## monoclinic Ag<sub>2</sub>CdGeTe<sub>3</sub>Se (No. 8), Sb-for-Ge substitution (Sb<sub>Ge</sub>)
r²SCAN+rVV10 with HSE06 band edges results
N<sub>unpaired</sub> (q = +1): 0.00
N<sub>unpaired</sub> (q = 0): 1
N<sub>unpaired</sub> (q = -1): 0.00